DFT results

monoclinic HfO<sub>2</sub> (No. 14), Mg<sub>Hf</sub>-Ca<sub>Hf</sub> complex | HSE06 (remark: Ca_Hf–Mg_Hf(-4) may not be converged; shallow levels aren't counted) | lowest stable charge -4 e
zircon-type VScO<sub>4</sub>, point defect Zr<sub>Sc</sub> | r2SCAN with HSE06 band edges (remark: further charges may be stable) | transition level above valence band (+1/0) 3.58 eV | transition level below conduction band (+1/0) 0.58 eV
beta-BeO, point defect V<sub>O</sub> | r2SCAN with HSE06 band edges (remark: further charges may be stable) | transition level above valence band (+2/+1) 3.82 eV | transition level below conduction band (+2/+1) 5.32 eV | transition level above valence band (+1/0) 4.10 eV | transition level below conduction band (+1/0) 5.04 eV | transition level above valence band (0/-2) 8.09 eV | transition level below conduction band (0/-2) 1.04 eV
Ga<sub>2</sub>Mg<sub>3</sub>Cl<sub>8</sub> (No. 12) | r2SCAN+rVV10 | layer electron affinity 1.59 eV | layer thickness between outermost nuclei 5.84 Å | layer spacing in the crystal 7.04 Å | shortest contact between layers 3.33 Å
titanite-type AlCaSiO<sub>4</sub>F, point defect Ti<sub>Al</sub> | r2SCAN with HSE06 band edges | zero phonon line (hole capture at charge 0) 3.73 eV | relaxation energy (hole capture at charge 0) 1.25 eV | mean phonon energy (hole capture at charge 0) 87 meV | lower bound on the Huang Rhys factor (hole capture at charge 0) 14.3 | classical barrier to nonradiative capture (hole capture at charge 0) 1.24 eV | emission peak if radiative (hole capture at charge 0) 2.48 eV
HgLiCsS<sub>2</sub> (No. 67), point defect S<sub>i</sub> | r2SCAN+rVV10 with HSE06 band edges | unpaired electrons (charge +2) 0.00 | unpaired electrons (charge +1) 1 | unpaired electrons (charge 0) 0.00 | unpaired electrons (charge -2) 0.00
Al<sub>3</sub>CuAs<sub>2</sub>Se<sub>2</sub> (No. 115), point defect Al<sub>Cu</sub>, under the most favorable growth conditions for the defect | r2SCAN with HSE06 band edges (remark: further charges may be stable) | formation energy with Fermi level at valence band top (charge +2) -0.63 eV | formation energy with Fermi level at valence band top (charge +1) 1.26 eV | formation energy with Fermi level at valence band top (charge 0) 2.42 eV
MoCr<sub>2</sub>Sr<sub>3</sub>O<sub>9</sub>(01-11) slab (No. 164), Cr<sub>2</sub>MoO<sub>6</sub> termination above Sr<sub>3</sub>O<sub>3</sub> and, on the other side, Sr<sub>3</sub>O<sub>3</sub> termination above Cr<sub>2</sub>MoO<sub>6</sub> | r2SCAN+U | mean surface energy 1.33 J/m² | filled surface states above valence top 0.43 eV | mean tensile surface stress averaged over directions 2.0 N/m
SrMo<sub>2</sub>O<sub>16</sub>P<sub>4</sub>(0 0 1) slab (No. 14), O termination above O, P and O, from the bulk band edges | r2SCAN+U | electron affinity 5.40 eV
anatase TiO<sub>2</sub>, Mg<sub>Ti</sub>-Mg<sub>Ti</sub> complex | HSE06 | metastable transition level above valence band (-2/-3) 1.75 eV | metastable transition level below conduction band (-2/-3) 1.89 eV | metastable transition level above valence band (-3/-4) 1.19 eV | metastable transition level below conduction band (-3/-4) 2.45 eV
cubic Dy$_2$O$_3$ (Ia$\bar{3}$), substitutional B on the Dy site, site 8a at 0 0 0 | DD-RSH-CAM (remark: 4f levels left out) | transition level above valence band (-1/-2) 6.64 eV | transition level below conduction band (-1/-2) 0.27 eV
CdNi<sub>4</sub>Tm(1 0 0) slab (No. 216), 2 Ni termination above Tm | r2SCAN | work function 4.38 eV
CdCs<sub>3</sub>Cl<sub>5</sub>(1 1 0) slab (No. 140), Cs<sub>2</sub>Cl<sub>2</sub> termination above CsCl<sub>2</sub>, from the bulk band edges | HSE06 | electron affinity 1.88 eV
Sn<sub>2</sub>ZnO<sub>5</sub> (No. 63), point defect Sb<sub>Sn</sub> | r2SCAN with HSE06 band edges | transition level above valence band (+1/0) 2.72 eV | transition level below conduction band (+1/0) 0.02 eV
Te<sub>4</sub>O<sub>9</sub> (No. 148), point defect C<sub>O</sub>, at (0.03, 0.77, 0.55), Wyckoff 18f, μ<sub>i</sub> from equilibrium with the crystal's decomposition phases | r2SCAN+rVV10 with HSE06 band edges (remark: further charges may be stable) | formation energy with Fermi level in mid gap 5.74 eV
tetragonal VLaO<sub>4</sub> (No. 141) | r2SCAN | formation energy -3.29 eV per atom